Simulation summary

LiNiSnO4 [Imma]
functional: r2SCAN+U
volume: 11 Å³ per atom

rhombohedral BaSrPtZn [R3m, no. 160]
functional: r2SCAN+rVV10
volume: 35 Å³ per atom

rhombohedral La7BCl12 [R-3, no. 148]
functional: r2SCAN+rVV10
volume: 30 Å³ per atom

orthorhombic Ca2MgAg [Amm2, no. 38]
functional: r2SCAN meta-GGA
volume: 30 Å³ per atom

cubic K2FePuO6 [Fm-3m, no. 225]
functional: r2SCAN+U
volume: 13 Å³ per atom

monoclinic Y3MgFe [C2/m, no. 12]
functional: r2SCAN meta-GGA
volume: 27 Å³ per atom

NiSc2NpO8 [C2/m]
functional: r2SCAN+U
volume: 12 Å³ per atom

triclinic Nd4Zr3O12 [P-1, no. 2]
functional: r2SCAN meta-GGA
volume: 14 Å³ per atom